RuOsSi2 (space group P4/mmm) by PET-OMAD-S (machine-learned potential) → volume 12.5 Å³ per atom